Computed values

Q: What does DFT-r2SCAN give for ZnIrBr6 in R-3?
A: The mass density is 6.059 g/cm^3, the average nearest-neighbor distance is 2.508 Å, the unit cell dimension a is 6.388 Å, the unit-cell parameter c is 17.14 Å and the avg. NN distance at the Br site (2 neighbors) is 2.560 Å.

Task: estimate the DFT-r2SCAN result for AuCuInPd in Pmmm (pressure: 1.5 GPa).
Answer: volume per atom 15.9 Å³/atom